| compound | symmetry | system | theory | remark | result |
|---|---|---|---|---|---|
| amorphous HfO2 with 6.7 OH per nm² | - | band of the antisymmetric Hf-O stretch of O bonded to two Hf (one mode per cell) at the reacting site before the step O-HfCl3* + H2O → O-HfCl2(OH)* + HCl (earlier: HfCl4 binds at O-H and loses Cl as HCl), 1.2 nm² cell | GGA-PBEsol | such values missed their lab check in r2SCAN+rVV10; one small patch, and a learned potential made the glass | harmonic frequency ω 788 cm⁻¹ |
| organosilicate glass (SiCOH) with CH2 as a quarter of its bridges (modelled as Si32C16O48H32) | - | reaction Si-O + H2S → Si-SH + H-O of one molecule with one Si-O bond, at one 1.62 Å bond picked as typical, with the attacked Si bonded to 4 O, and the leaving O to 2 Si at an angle of 136° to the bond | rev-vdW-DF2 on r2SCAN+rVV10 geometries | barely checked against measurements; the glass is a bond-switching model; probably about 0.2 eV too low, to judge by coupled cluster on molecules; leaves out any barrier to the bond's final parting | transition-state energy relative to the gas-phase molecule and pristine glass 2.19 eV; activation energy Ea from the lowest-energy pre-reaction state at the bond 1.76 eV |
| attack of H3PO4(aq) that breaks the Si–N bond of Si(NH2)2(OH)-NHSiH3 (a cluster representing silicon nitride) | - | 4 additional explicit water molecules, 1 M etchant, associative mechanism | ωB97M-V/SMD//B3LYP-D4 | this method missed its lab check; the vibrations don't confirm a saddle | activation free energy from the separated reactants to the first transition state (Si–O bond formation) at 25 °C -0.4 kJ mol⁻¹ |
| bare tetragonal SrTiO3(001), TiO2-ended | - | ordered monolayer of the thiol C8H18S (R-SH → RS* + H*, R = octyl, H* on a surface anion), 4.95 molecules/nm², 3 per cell | rev-vdW-DF2 | this kind of calculation missed its lab check; such tilts were far too large; protons moved, so the layer isn't quite the equation's product | mean θ_tilt (tail axis to surface normal) 28.7 ° |
| RuOF4* → RuF4* + O* on Ru(0001) already carrying 11.8 × 10¹⁴ F adatoms/cm² | - | simulation cell of 1.02 nm² in the surface plane | optB88-vdW//rev-vdW-DF2 | the same calculation in rev-vdW-DF2 missed its lab check on clean surfaces' barriers | energy barrier for the surface reaction from the adsorbed initial state 1.29 eV; Ea,app (from the gas-phase reactant) 0.92 eV |
| 4H-SiC | - | C_i-Ti_Si associate, 4H polytype, charge state -1, point group Cs | RPBE at r2SCAN's lattice | - | C-C bond distance at the defect site 1.389 Å |
| (101) surface of α-cristobalite SiO2 with 4.9 Q³ silanols/nm² | - | band of the Si-O stretch of OH bonded to Si (mixed with the motion of the slab's own bonds; 2 modes per cell) at the reacting site before the step O-SiH2I* + H2O → O-SiH2(OH)* + HI (earlier: SiH2I2 binds at O-H and loses I as HI), lateral cell size 1.6 nm² | GGA-PBEsol | such values missed their lab check in r2SCAN+rVV10 | harmonic vibrational frequency (intensity-weighted average) 929 cm⁻¹ |
| the transition state of the gas-phase insertion SiBr4 + GeH2 → GeH2BrSiBr3 | - | singlet path | ωB97X-D3(BJ) | - | distance between the Si and Br atoms of the bond being broken 2.27 Å; Si-Br Mayer bond order (breaking bond) 1.00; bond-forming Si···Ge distance 2.79 Å; Mayer bond index for the forming Si-Ge bond 0.44; bond-forming Ge···Br distance 2.64 Å; Mayer bond index for the forming Ge-Br bond 0.43 |
| a shorted capacitor of polar (Pca21) Hf0.5Zr0.5O2 (001) between RuAl(110) electrodes | - | 8 cation planes thick, ordered alloy, CsCl-type RuAl strained to fit the film, abrupt single-domain model, polarization counted from cubic fluorite, with 1/2 O added for each outermost cation at its top interface, polarized toward the top interface | PBEsol on r2SCAN+rVV10 geometries | not checked against measurements; includes any change in the interface's reconstruction | energy relative to the stoichiometric interface (O2 reference at 0 K, uncorrected) -3.73 eV per O added |
| amorphous Ga-Zn mixed oxide with a molar Ga-to-Zn ratio of 5:1 | - | O atom (bonded to 3 Ga; 2.52 Å from the defect) at interstitial H (charge -1; as a hydroxyl; nearest metals Zn at 2.3 Å, Ga at 2.3 Å, Ga at 2.4 Å, Ga at 2.7 Å and Ga at 3.0 Å) | r²SCAN | not checked against measurements; a learned potential made the glass; metals trap two of the electrons; includes a lasting rearrangement of the glass; without the cell's charged background, about 0.2 eV higher per unit of positive charge; with the core hole its sign may differ | O 1s binding energy shift without final-state effects, relative to the O average in the defect-free film -0.08 eV; initial-state oxygen 1s core-electron binding energy minus that of the same atom without the defect 0.05 eV |
| (10-14) surface of MnCl2 | - | top Mn atom (originally bonded to 5 Cl) carrying 1 Br (the surface has 1 Cl fewer), lateral cell area of 1.58 nm² | r2SCAN+rVV10 | - | Bader partial charge on the manganese atom 1.39 e; Δz of the Mn atom (positive outward) 0.02 Å; shortest bond distance from the Mn atom to the surface 2.40 Å; number of surface bonds retained by the Mn atom 4 |
| Fe | Im-3m | cleavage through a sheet of Si on Fe sites in the (100) plane, 3.22 Si per nm² or 1 per 4 primitive cells of the plane, neutral cell, cut between atomic planes 1.39 Å apart | GGA-PBEsol | - | decohesion energy without relaxation at a separation of 0.25 Å beyond the equilibrium interplanar spacing 0.390 J m-2; decohesion energy without relaxation at a separation of 0.45 Å beyond the equilibrium interplanar spacing 1.050 J m-2; decohesion energy without relaxation at a separation of 0.65 Å beyond the equilibrium interplanar spacing 1.825 J m-2; decohesion energy without relaxation at a separation of 0.9 Å beyond the equilibrium interplanar spacing 2.783 J m-2; decohesion energy without relaxation at a separation of 1.4 Å beyond the equilibrium interplanar spacing 4.132 J m-2; decohesion energy without relaxation at a separation of 2.2 Å beyond the equilibrium interplanar spacing 5.241 J m-2 |
| Rh(100) slab, initially bare, with Br surface coverage of 7.0 atoms per square nanometre | - | reaction Br(g) → Br(surface), lateral cell area of 1.15 nm² | r2SCAN+rVV10 | this method missed its lab check; its electronic state is in doubt; r2SCAN+rVV10's magnetism here may be an artefact | coverage-averaged reaction energy, 0 → this coverage -3.58 eV |
| MoO2F2* → MoO2F* + F* on Mo(110) already carrying 10.7 × 10¹⁴ O adatoms/cm² | - | simulation cell of 1.12 nm² in the surface plane | optB88-vdW//rev-vdW-DF2 | the same calculation in rev-vdW-DF2 missed its lab check on clean surfaces' barriers; the layer rearranges into a higher form than its reference, and a lower one may exist; the layer has a lower arrangement that the search missed | energy barrier for the surface reaction from the adsorbed initial state 0.22 eV |
| amorphous In-Ga mixed oxide with a molar In-to-Ga ratio of 1:2 | - | O atom (bonded to 1 In and 2 Ga; 2.83 Å from the defect) at an O vacancy (charge +2; the missing O was bonded to 2 In and 1 Ga; nearest metals Ga at 2.2 Å, In at 2.5 Å, Ga at 2.5 Å, In at 2.9 Å and In at 3.5 Å) | LAK on r2SCAN geometries | such values missed their lab check; a learned potential made the glass; the sign means little, as η is near 1 | nuclear quadrupole coupling constant C_Q of ¹⁷O -4.13 MHz |
| gaseous SiCpMe3 | - | name: (cyclopentadienyl)trimethylsilane | binary-encounter-Bethe (BEB) theory on Hartree-Fock orbitals with an ωB97M-V threshold | this method missed its lab check | maximum total ionisation cross section by electron impact 22.8 Å² |
| a single Sb adatom on Hf(0001) | - | - | GGA-PBEsol | the same calculation in r2SCAN+rVV10 missed its lab check on barriers | lowest hopping diffusion barrier 0.077 eV |
| the aqueous equilibrium [Ir(H2O)6]³⁺ + C2H3O2⁻ ⇌ [Ir(C2H3O2)(H2O)5]²⁺ + H2O | - | ligand, in any protonation state: acetate | ωB97M-V/C-PCM//B3LYP-D4 with no outer waters | the same calculation in ωB97M-V/SMD missed its lab check | log K for binding at 25 °C 26.7 |
| reactant adduct Sn(N(CH3)2)4···CH3 of the gas-phase abstraction leading to Sn(CH3NCH2)(N(CH3)2)3 + CH4 | - | spin multiplicity 2 | PBE0-D3(BJ)//ωB97X-D3(BJ) | not checked against measurements | enthalpy minus the summed enthalpies of the isolated reactants, all at 298 K -7.5 kJ mol⁻¹ |
| TiAl3 | I4/mmm | cleavage on the (101) plane, D022 structure, cut between atomic planes 0.87 Å apart, with Al outermost on both sides | RPBE on rescaled r2SCAN geometries | not checked against measurements; may be of another magnetic state | ideal work of separation to form two surfaces relaxed with (1×1) periodicity 3.46 J m-2; ideal work of separation W_sep to create two unrelaxed surfaces 3.62 J m-2; σ_max of the rigid traction–separation curve (estimated at the r²SCAN peak position) 21.5 GPa |
| α-Al2O3 | R-3c | As on O's site, net spin 0 μB at charge +3 and 1 μB at charge +2, in a metastable form at charge +3 | DD-r2SCAN | it has rearranged away from the named sites; one charge is never the lowest (negative U); such values missed their lab check | vertical emission energy for radiative electron capture at charge state +3 3.69 eV; vertical photoionization energy for electron emission from charge state +2 8.33 eV; vertical PL energy, valence band hole captured by the defect at q = +2 1.82 eV; vertical photoionization energy for hole emission from charge state +3 6.46 eV |
| β-Si3N4 (0001) with surface densities of 6.0 nm⁻² for NH2 and 6.0 nm⁻² for NH | - | O atom (in a molecule with no bond to the surface; bonded to C; one of 6 alike) of intact adsorbed dicobalt hexacarbonyl tert-butylacetylene, surface coverage 0.67 nm⁻² | PBEsol ΔSCF on r2SCAN+rVV10 geometries | its lab check passed, but had no case like this; less sure, as electrons probably drifted into a level that the hole pulls down | O 1s BE (vs. E_vac of the adsorbate-free surface, one-point calibration to experiment) 538.50 eV |
| otherwise Cl-terminated Si(001)-(2×1) | - | reaction F* + H* → HF(g) (recombinative desorption) at the two atoms of one dimer (Si-F and Ge-H), periodic cell with a 2.36 nm² cross section | r2SCAN+rVV10 | not checked against measurements | reaction energy to the separated products 2.84 eV; reaction energy to the adsorbed products, before desorption 2.42 eV; energy cost of releasing the product molecule from the surface into the gas phase 0.41 eV |
| interface between Si4O5N2 and Si(001) | - | Si dangling bond (backed by three Si, a centre of the Pb family) with As in place of the Si near the interface, d_int = 0.9 Å (in Si, from interface #1) | HISS | one site in one model; not checked against measurements | passivation reaction energy (negative if exothermic) exchanging atoms with grey As and Si (Fermi level at mid-gap of Si) -1.27 eV |
| Rh(111)/wz-Al0.86Sc0.14N(0001)/Rh(111) heterostructure under short-circuit conditions | - | 8 cation layers thick, ordered alloy with minority cations in zigzag chains, fcc Rh strained to match the film, abrupt interfaces, single domain | r2SCAN+rVV10 | not checked against measurements | lowest eigenvalue of the in-plane strain tensor of the electrode matched to the film (tension positive) 4.0 %; algebraically larger principal strain of the electrode made commensurate with the film (compression negative) 4.3 % |
| GaN | - | V_Ga-Fe_Ga associate, lowest formation energy configuration for each q | DD-r2SCAN | the spin is unsure; not checked against measurements | charge-state +1 relaxation volume, Fermi level pinned to the valence band edge 6.8 Å^3; relaxation volume in charge state +1 with the Fermi level at the conduction band minimum 12.8 Å^3; strain derivative of the defect formation energy, dE_f/dε, for biaxial tension in the (001) plane, q = +1, EF at the VBM -163 meV/%; strain derivative of the defect formation energy for uniaxial stress along [100] (tensile strain positive), charge state +1, EF at the VBM, minimum over defect orientations -58 meV/%; upper limit over orientations of the formation energy vs. tensile strain slope, uniaxial stress along [100], charge +1, Fermi energy at the valence band edge -48 meV/% |
| HfZrO4 | Pc, no. 7 | W_Hf-Al_Hf associate, polar orthorhombic phase, Hf and Zr in alternate (001) planes, charge 0, spin 1/2, about C1 symmetry, nucleus: Zr with 7 O at 2.06 to 2.27 Å, 3.39 Å from the atom with the most spin | r2SCAN on HSE06 geometries | not checked against measurements | CQ(⁹¹Zr) 35.2 MHz |
| gaseous CoCp(CO)(OH2)⁺ | - | doublet, cation of: aqua(carbonyl)(cyclopentadienyl)cobalt | ωB97M-V//ωB97X-D3(BJ) | - | electronic energy of the quartet relative to the doublet 0.31 eV |
| the reaction C2H2* → CHC* + H* on Co/Si-terminated CoSi2(110) | - | - | optB88-vdW//rev-vdW-DF2 | the same calculation in rev-vdW-DF2 missed its lab check | energy barrier for the surface reaction from the adsorbed initial state 1.93 eV; Ea,app (from the gas-phase reactant) -0.63 eV |
| ferroelectric orthorhombic (Pca2_1) Hf0.5Zr0.5O2(111) sandwiched between short-circuited Pt(111) electrodes | - | 10 cation layers, ordered cation arrangement, fcc platinum pseudomorphic to the film, single ferroelectric domain, abrupt junctions, P relative to centrosymmetric cubic fluorite | PBEsol with a finer k-mesh on r2SCAN+rVV10 geometries | the same calculation in r2SCAN+rVV10 missed its lab check; an electrode reconstructed; includes any change in the interface's bonding | ΔΦB for electrons (P away from electrode − P toward electrode) 0.02 eV |
| Be/Zr co-doped rocksalt GaN with 16.7% Be and 16.7% Zr on the cation sites | - | fully relaxed Ga32Be8Zr8N48 supercell, one special quasi-random structure | r2SCAN+rVV10 | not checked against measurements | lattice constant a 4.319 Å |
| zero-bias MIM junction of FE HfO2(111) (Pca2_1) with Ru(0001) on both sides | - | 6 cation planes thick, hcp Ru strained to fit the film, abrupt single-domain model, polarization counted from cubic fluorite, with 1 O removed for each outermost cation at its top interface, polarized toward the top interface | r2SCAN+rVV10 | not checked against measurements; includes any change in the interface's reconstruction | energy relative to the stoichiometric interface (O2 reference at 0 K, uncorrected) 4.46 eV per O removed |